HSE06 gives the Al_B–B_N complex in h-BN [P6_3/mmc] (at the measured lattice, charge +3, spin 1/2, about Cs symmetry, nucleus: B with 3 N at 1.56 to 1.57 Å and 1 Al at 2.13 Å, part of the defect and with the most spin) a C_Q(¹¹B) of -0.27 MHz, an asymmetry parameter η of 0.89, a Voronoi spin population of the atom of 0.492 electrons, a PAW-sphere s spin population of the atom of 0.038 electrons and a l = 1 component of the spin population in the atom's PAW sphere of 0.253 electrons.